* OH-terminated amorphous SiO2 (4.1 OH nm⁻²), band of the rock of CH2 bonded to C and N (mixed with the rock of CH3 bonded to C; 2 modes per cell) at the reacting site after the step O-H* + O-Hf(NEtMe)3* → (O)2Hf(NEtMe)2* + HNEtMe (earlier: Hf(NEtMe)4 binds at O-H and loses NEtMe as HNEtMe), simulation cell of 1.5 nm²: PBEsol (remark: such values missed their lab check in r2SCAN+rVV10; one small patch, and a learned potential made the glass; the product may have lower forms) intensity-weighted mean harmonic frequency 765 cm^-1
* low-density a-InGaZnO4 model with ρ = 5.24 g·cm⁻³, O atom (bonded to 1 In and 2 Ga; 3.35 Å from the defect) at interstitial H (charge -1; as H on metal; nearest metals Ga at 1.6 Å, In at 2.0 Å, Ga at 2.9 Å, Ga at 3.1 Å and Ga at 3.1 Å): r2SCAN (remark: not checked against measurements; a learned potential made the glass; usually not the lowest form at this charge; without the cell's charged background, about 0.2 eV higher per unit of positive charge; with the core hole its sign may differ) initial-state contribution to the O 1s binding energy shift from the average over O atoms in the defect-free film 0.16 eV, O 1s BE shift (initial state only, same atom, defective minus pristine) 0.08 eV